Formula & Symmetry & System & Method & Remark & Effective activation energy for diffusion via Re vacancies along the b axis at 300 °C (formation + migration) [eV] \\
\hline
Al6Re & Cmcm & 0.2 at.% excess Re & PBEsol + dilute-defect thermodynamics & the same calculation in r2SCAN missed its lab check on diffusion in compounds; a lower path may exist; may not be converged with the cell's size & 6.83 \\